DFT results

Rb₃Y₃ThTe₈ (R3̄m, no. 166) by r2SCAN+rVV10 → electric field gradient V_zz at Th 3.57 ×10²¹ V/m², EFG asymmetry (Th) 0.00, unsigned quadrupole coupling constant (QCC) of Th 268 MHz, max. NQR freq. (Th) 80.4 MHz
KUO2(NO3)3 (C2/c) by r2SCAN → elastic stiffness C44 4.3 GPa, elastic stiffness C55 7.5 GPa, elastic stiffness C66 3.9 GPa, elastic stiffness C15 -5.6 GPa, elastic stiffness C25 -1.5 GPa, elastic stiffness C35 2.1 GPa